Computed values

[DFT-HSE06] RuNi2Cu in P-6m2, -2.25% [1-100] uniaxial strain, lateral dimensions fixed: computed bandgap = 0.00 eV
[DFT-HSE06] Rb2NaInCl4 in P2/m, with the lattice vectors of Rb2NaInBr4: computed bandgap = 4.13 eV